Computed values

We ran PBEsol on the v_Se^{0} defect (site 2 of 2) in a sheet of Hf3S4Se2 (27-atom host supercell) and found that its calculated width of the largest electronic gap close to E_F is 1.238 eV and its calculated HOMO-LUMO energy gap ΔE_HL is 0.000 eV.

When an ultrathin sheet of InS (P6_3/mmc) (4-layer) is calculated with PBE+D3(BJ), the IP is 5.9 eV.

We ran r2SCAN on a neutral Al vacancy in wurtzite AlN (P63mc) (36-atom cell, N-rich) (remark: doubtful: it includes the strain energy of another functional's geometry) and found that its defect formation energy is 6.3 eV.

When BaCa2As2 (Cmc2_1) is calculated with PBEsol, the wavenumber of the lowest-lying optical phonon at the Brillouin zone centre (negative if imaginary) is 55.98 cm-1.